Simulation summary

| Crystal | Space group | Case | Functional | Remark | Result |
|---|---|---|---|---|---|
| ZnRhTe | F-43m | +1.2% biaxial strain in the (110) plane | DFT (r2SCAN) | - | average band velocity magnitude at E_F 6.429 10⁵ m/s; strain-induced change in total energy 1.801 meV per atom; mean biaxial stress (tension positive) 1.169 GPa |
| Au3Ag | No. 25 | - | DFT (LDA) | - | average band velocity magnitude at E_F 10.65 10⁵ m/s |
| InCuSb | No. 216 | - | DFT (r2SCAN) | doubtful | average band velocity magnitude at E_F 10.31 10⁵ m/s |
| InAlNSb | No. 156 | - | DFT (r2SCAN) | doubtful | average band velocity magnitude at E_F 4.502 10⁵ m/s |